Computed values

| Crystal | Case | Functional | Remark | Result |
|---|---|---|---|---|
| surface species Al(C2H5)(pentane-2,4-dionato) on aluminum/scandium-terminated Al3Sc(111) | acac: acetylacetonate | rev-vdW-DF2 | - | minimum Al-Al bond length between adsorbate and surface 2.60 Å; minimum bond length from adsorbed-species aluminum to surface scandium 2.94 Å; minimum bond length from adsorbed-species carbon to surface aluminum 2.16 Å; minimum bond length from adsorbed-species carbon to surface scandium 2.63 Å; minimum bond length from adsorbed-species oxygen to surface aluminum 1.92 Å; minimum bond length from adsorbed-species oxygen to surface scandium 2.35 Å |
| Al(CH3)2Cl adsorbed on Al-terminated θ-CuAl2(001) precovered with 10.9 N per nm² | 1.46 nm² cell | rev-vdW-DF2 | the surface itself rearranges; may include a further rebuilding of the surface | minimum Al-Al bond length between adsorbate and surface 3.04 Å; minimum bond length from adsorbed-species chlorine to surface aluminum 2.34 Å; r(Al–C) within the adsorbate 1.97 Å; r(Al–Cl) within the adsorbate 2.33 Å |